formula	symmetry	method	result
LaScHfIr2	#119	r²SCAN	partial DOS of La 5d states at EF per eV and La atom 1.27; partial DOS of La 4f states at EF per eV and La atom 0.086; partial DOS of Sc 3d states at EF per eV and Sc atom 0.60; partial DOS of Hf 5d states at EF per eV and Hf atom 0.85; partial DOS of Ir 5d states at EF per eV and Ir atom 0.19
CrFe6Ge	#123	r²SCAN	partial DOS of Cr 3d states at EF per eV and Cr atom 0.85; partial DOS of Fe 3d states at EF per eV and Fe atom 0.91; partial DOS of Ge 4s states at EF per eV and Ge atom 0.043; partial DOS of Ge 4p states at EF per eV and Ge atom 0.18
DyFe2Si2	#139	r²SCAN	partial DOS of Dy 5d states at EF per eV and Dy atom 0.32; partial DOS of Fe 3d states at EF per eV and Fe atom 0.31; partial DOS of Si 3p states at EF per eV and Si atom 0.14
LaY2C6	#12	r²SCAN	partial DOS of La 5d states at EF per eV and La atom 0.52; partial DOS of La 4f states at EF per eV and La atom 0.13; partial DOS of Y 4d states at EF per eV and Y atom 0.41; partial DOS of C 2p states at EF per eV and C atom 0.15
Mn6NiRh	#123	r²SCAN	partial DOS of Mn 3d states at EF per eV and Mn atom 0.41; partial DOS of Ni 3d states at EF per eV and Ni atom 0.46; partial DOS of Rh 4d states at EF per eV and Rh atom 0.15
La2AuAl2	#12	r²SCAN	partial DOS of La 5d states at EF per eV and La atom 0.91; partial DOS of La 4f states at EF per eV and La atom 0.099; partial DOS of Au 5d states at EF per eV and Au atom 0.11; partial DOS of Al 3p states at EF per eV and Al atom 0.70
NaCu2HgF8	#97	r²SCAN	partial DOS of Cu 3d states at EF per eV and Cu atom 1.21; partial DOS of Hg 5d states at EF per eV and Hg atom 0.092; partial DOS of F 2p states at EF per eV and F atom 0.34
LaHfAs2	#166	r²SCAN	partial DOS of La 5d states at EF per eV and La atom 0.43; partial DOS of La 4f states at EF per eV and La atom 0.13; partial DOS of Hf 5d states at EF per eV and Hf atom 0.74; partial DOS of As 4s states at EF per eV and As atom 0.005; partial DOS of As 4p states at EF per eV and As atom 0.10
K3HgPb4	#59	r²SCAN	partial DOS of Hg 5d states at EF per eV and Hg atom 0.010; partial DOS of Pb 6s states at EF per eV and Pb atom 0.031; partial DOS of Pb 6p states at EF per eV and Pb atom 0.43
Sr5Rh2Ag2	Cmce	r²SCAN	partial DOS of Sr 4d states at EF per eV and Sr atom 0.41; partial DOS of Rh 4d states at EF per eV and Rh atom 0.63; partial DOS of Ag 4d states at EF per eV and Ag atom 0.010
In2CrF4	#139	r2SCAN+U	partial DOS of In 5s states at EF per eV and In atom 0.017; partial DOS of In 5p states at EF per eV and In atom 0.37; partial DOS of Cr 3d states at EF per eV and Cr atom 0.36; partial DOS of F 2p states at EF per eV and F atom 0.027
Pd8ZnAl2	#71	r²SCAN	partial DOS of Pd 4d states at EF per eV and Pd atom 0.33; partial DOS of Zn 3d states at EF per eV and Zn atom 0.010; partial DOS of Al 3p states at EF per eV and Al atom 0.32
MnAu6In	#123	r²SCAN	partial DOS of Mn 3d states at EF per eV and Mn atom 0.32; partial DOS of Au 5d states at EF per eV and Au atom 0.10; partial DOS of In 5s states at EF per eV and In atom 0.12; partial DOS of In 5p states at EF per eV and In atom 0.54
TiFe2Ni	#123	r²SCAN	partial DOS of Ti 3d states at EF per eV and Ti atom 0.65; partial DOS of Fe 3d states at EF per eV and Fe atom 0.93; partial DOS of Ni 3d states at EF per eV and Ni atom 0.50
PrNiIn4	Cmcm	r²SCAN	partial DOS of Pr 5d states at EF per eV and Pr atom 0.58; partial DOS of Ni 3d states at EF per eV and Ni atom 0.39; partial DOS of In 5s states at EF per eV and In atom 0.057; partial DOS of In 5p states at EF per eV and In atom 0.23
Li3Ac2InPb4	#115	r²SCAN	partial DOS of Ac 6d states at EF per eV and Ac atom 0.17; partial DOS of Ac 5f states at EF per eV and Ac atom 0.040; partial DOS of In 5s states at EF per eV and In atom 0.009; partial DOS of In 5p states at EF per eV and In atom 0.023; partial DOS of Pb 6s states at EF per eV and Pb atom 0.014; partial DOS of Pb 6p states at EF per eV and Pb atom 0.18